When the ligand transfer F* + Al(C2H5)3 → C2H5* + AlF(C2H5)2, which hands C2H5 to a top In atom (originally bonded to 3 O and 3 F) on fluorinated bixbyite In2O3(111), with 3.4 F per nm² (1.78 nm² cell) is calculated with r²SCAN+rVV10 (remark: this method missed its lab check on barriers; a higher saddle may lie on the way; a lower path may exist; the barrier may be largely the molecule's release from another site), the transition-state energy (relative to the separated reactants) is -0.66 eV and the reverse barrier (from the adsorbed products) is 2.12 eV.

When the reaction Y-O + NH3 → Y-NH2 + H-O of one molecule with one Y-O bond in Y2O3 in the amorphous state (at one 2.19 Å bond picked for a low transition state, with the attacked Y bonded to 6 O, and the leaving O to 3 Y at angles of 113° and 124° to the bond) is calculated with r²SCAN on r²SCAN+rVV10 geometries (remark: barely checked against measurements; a learned potential made the glass; other bonds change too; probably about 0.2 eV too low, to judge by coupled cluster on molecules; the search is unsure in glasses with a metal; the attacked bond doesn't fully break; includes a lasting rearrangement of the glass), the transition-state energy (relative to the free gas and the empty glass) is 0.17 eV.

We ran r²SCAN on r²SCAN+rVV10 geometries on the reaction Ga-O + NH3 → Ga-NH2 + H-O of one molecule with one Ga-O bond in InGaZnO4 in the amorphous state (at one 1.84 Å bond picked as typical, with the attacked Ga bonded to 4 O, and the leaving O to 2 Ga and 1 Zn at angles of 111° and 113° to the bond) (remark: barely checked against measurements; a learned potential made the glass; other bonds change too; probably about 0.2 eV too low, to judge by coupled cluster on molecules; the search is unsure in glasses with a metal; the attacked bond doesn't fully break) and found that its transition-state energy (relative to the free gas and the empty glass) is 2.90 eV.

We ran rev-vdW-DF2 on r²SCAN+rVV10 geometries on the reaction Si-CH3 + CH3OH → Si-OCH3 + CH4 of one molecule with one Si-CH3 bond in porous OSG low-k dielectric (SiCOH) with Si:CH3 = 3:2 (represented by Si27C18O45H54) (at one 1.85 Å bond picked for a low product, with the attacked Si bonded to 3 O and 1 C, and the leaving C to 3 H and 1 Si at angles of 111°, 111° and 112° to the bond) (remark: barely checked against measurements; the glass is a bond-switching model; probably about 0.2 eV too low, to judge by coupled cluster on molecules) and found that its transition-state energy (relative to the free gas and the empty glass) is 1.84 eV and its activation barrier (from the molecule's lowest state beside the bond) is 2.24 eV.